CdGeN2 (space group P3m1) | LDA | density of states within about 0.2 eV of the Fermi level 0.116 states/eV per atom
CGePbSe (space group P3m1) | GGA-PBE | density of states within about 0.2 eV of the Fermi level 0.345 states/eV per atom | mean Fermi velocity 8.002 10⁵ m/s
SbTe₄ (space group P4/mcc), cell parameters taken from NbTe₄ | LDA (remark: doubtful) | density of states within about 0.2 eV of the Fermi level 0.713 states/eV per atom
InPd₂Sb (space group P2₁), cell parameters taken from Ni₂InSb | GGA-PBE | density of states within about 0.2 eV of the Fermi level 0.277 states/eV per atom
HfZrTi2NbN5 (space group Imm2), +1% uniaxial strain along [010] | r²SCAN | density of states within about 0.2 eV of the Fermi level 0.402 states/eV per atom | energy relative to the unstrained cell 1.700 meV/atom | uniaxial stress, positive in tension 5.388 GPa
HfLi (space group P6̄m2) | GGA-PBE | density of states within about 0.2 eV of the Fermi level 1.063 states/eV per atom | mean Fermi velocity 3.683 10⁵ m/s
C₂HfNb (space group P4/mmm), ε_biax = +1.6% in the (100) plane | GGA-PBEsol | density of states within about 0.2 eV of the Fermi level 0.307 states/eV per atom | mean Fermi velocity 6.940 10⁵ m/s | energy relative to the unstrained cell 11.11 meV/atom | mean in-plane stress, positive in tension 9.388 GPa
ZrRuC (space group P-62m), +1.2% biaxial strain in the (11-20) plane | r²SCAN | density of states within about 0.2 eV of the Fermi level 0.454 states/eV per atom
OTaTe (space group Pmn2₁) | GGA-PBE | density of states within about 0.2 eV of the Fermi level 0.615 states/eV per atom
MoNbSe₂Te₂, two-dimensional crystal, +3% in-plane biaxial strain | GGA-PBE | density of states within about 0.2 eV of the Fermi level 0.585 states/eV per atom | energy relative to the unstrained cell 17.50 meV/atom | mean in-plane stress, positive in tension 2.273 N/m
ordered Al₀.₅In₀.₅As (space group P3̄m1) | optB88-vdW | density of states within about 0.2 eV of the Fermi level 0.456 states/eV per atom
rutile O₂Ru | r²SCAN | density of states within about 0.2 eV of the Fermi level 0.478 states/eV per atom